Calculated properties

[hybrid DFT (HSE06)] AlCr2B [#194], under uniaxial strain of +0.8% in the [11-20] direction (remark: without LO-TO splitting): highest Γ-point phonon frequency = 753 cm-1